DFT results

r2SCAN+rVV10 predicts that the etch step (*O)3Si(CF3) + HF(g) → (*O)2SiF(CF3) + *OH (HF breaking the Si-O back bond) on (101) surface of α-cristobalite SiO2 with a single-silanol density of 4.9 nm⁻² (cell area 1.63 nm²) has a d(Si–F) of the new bond in the product of 1.58 angstrom and a d(O–H) of the new bond in the product of 0.97 angstrom.

r2SCAN+rVV10 gives the etch step (*Si)2(*SiH)SiF + HF(g) + H2O(g) → (*Si)(*SiH)SiF2 + *SiH + H2O(g) (HF breaking the Si-Si back bond, with H2O as the proton's relay; biaxially strained by +2%) on hydrogen-passivated Si(100)-2×1 surface with one hydrogen atom on each dimer atom (cell area 1.23 nm²) a d(Si–F) of the new bond in the product of 1.60 angstrom and a d(Si–H) of the new bond in the product of 1.49 angstrom.

r2SCAN+rVV10 gives the etch step (*N)2(*NH)SiF + PF3(g) → (*N)2SiF2 + *NH(PF2) (PF3 breaking the Si-N back bond (to *NH)) on β-Si3N4(0001) with 6.0 NH2 and 6.0 NH per nm² (1.50 nm² cell) a bond length of the newly formed Si–F bond in the product state of 1.63 angstrom and a bond length of the newly formed N–P bond in the product state of 1.71 angstrom.